Calculations on antimony on the sulfur site (next to 3 Ba and 3 Ca) in Ba₂CaS₃ [P3̄m1] (1 in 12) with BLYP yield a total magnetization of the cell of 0.995 μB and a maximum spin magnetic moment on a single atom of 0.266 μB.
With optPBE-vdW, we obtain for nitrogen on the oxygen site in Sr₂HfCoO₆ [I4/mmm] (1 in 18) a mean density of states in a window of roughly ±0.4 eV centred on E_F of 0.352 states/eV per atom, a spin polarisation near the Fermi level of -53.97 %, a total magnetization of the cell of 4.004 μB and a maximum spin magnetic moment on a single atom of 0.818 μB.
Calculations on CuPS(010) [Pnma] (7.1 Å film) with HSE yield a calculated smallest direct gap of 0.202 eV.
With PBEsol+DMFT, we obtain for Ni₅Al₃ [Cmmm] a long-time d-shell moment in the paramagnet (maximum over sites) of 0.064 μB and a largest instantaneous d-electron local moment of 0.989 μB.
With HISS, we obtain for TaNb₅W₂(100) [I4/mmm] (9.1 Å film) (remark: doubtful: it includes the strain energy of another functional's geometry) a surface energy σ of 2.7 J/m2.
With r²SCAN, we obtain for RhNi [I41/amd] a mean density of states in a window of roughly ±0.4 eV centred on E_F of 1.561 states/eV per atom.
Calculations on a sheet of Ac2SiBr2 [P-3m1] (3 layers) with HSE06+D3(BJ) yield a VBM depth below vacuum of 4.9 eV.
With PET-MAD-S 1.6 (machine-learned potential), we obtain for F substituting for C in rock-salt HfC [Fm-3m] (1 in 16) a substitution energy E_sub of -3.5 eV.
With PBEsol+D3(BJ), we obtain for Ca₆SnSiO₂ [Fm3̄m] a calculated E_gap of 0.0 eV.
With BEEF-vdW, we obtain for a neutral vacant nitrogen site (next to 1 Al, 1 In and 4 Mg) in Mg₃InAlN₄ [Cc] (36-atom cell) a calculated max. energy gap near E_F of 1.771 eV and a calculated electronic gap between occupied and empty levels of 0.000 eV.
Calculations on a neutral vacant nickel site in Ca₃Cu₂Ni₂As₄ [P3̄m1] (33-atom cell) with r²SCAN yield an average outward displacement of the defect's nearest neighbors of 0.025 Å and a greatest distance moved by any host atom of 0.187 Å.
With r²SCAN, we obtain for Ca₂LaIr(010) [Pnma] (4.8 Å film) an E_vac − E_F of 2.5 eV.
Calculations on Nb substituting for Ti (site 2 of 2) in TiAl3 [I4/mmm] (25% Nb) with revTPSS yield a mean density of states in a window of roughly ±0.4 eV centred on E_F of 0.321 states/eV per atom.
Calculations on Mg₄NbPd₅ [P4/mmm] with HSE yield a calculated E_gap of 0.0 eV.
Calculations on a neutral Ni vacancy (8-fold site) in Pt2Ni3Al5 [P4/mmm] (40-atom cell, from the pure elements) with GGA-PBEsol yield a ΔE_f of 1.1 eV.
With r²SCAN, we obtain for RhPt₃Sb₈(0001) [R3̄] (7.4 Å film) a nearest-neighbor distance averaged over all atoms of 2.666 Å, a vertical distance between the film's topmost and bottommost nuclei of 5.943 Å and a closest atom–atom distance of 2.650 Å.
With r2SCAN+D3(BJ)-ATM, we obtain for a neutral H vacancy (site 2 of 2) in CsH4AlO2F4 [C2/c] (24-atom cell) a total magnetization of the cell of 1 μB.
Calculations on BaMg2O3 [Immm] with HSE yield a calculated E_gap of 4.7 eV.
Calculations on ScAl₃Ge₂Se₂ [I4/mmm] with SevenNet-0 (machine-learned potential) yield an E_form of -0.4 eV per atom.
With HSE, we obtain for Li₂PbF₆ [R3] (remark: doubtful) a calculated max. energy gap near E_F of 5.505 eV.
With HSE, we obtain for Sr₂ZnGa₂(010) [C2/m] (7.1 Å film) a calculated E_gap of 0.0 eV.
Calculations on the (100) surface of RbSrCl2Br [P4/mbm] (11.4 Å film) with MVS yield an electron affinity (EA) of 1.4 eV.
Calculations on antimony on the sulfur site (3-fold site) in Tl₂Cu₂ZrS₄ [P1̄] (1 in 12) with GGA-PBEsol (remark: doubtful) yield a total magnetization of the cell of 0.208 μB and a maximum spin magnetic moment on a single atom of 0.022 μB.
Calculations on a (112̄0) surface slab of NaAcTe₂ (about 9 Å thick ({110} on the underlying cubic axes)) with HSEsol yield an electron affinity (EA) of 2.6 eV.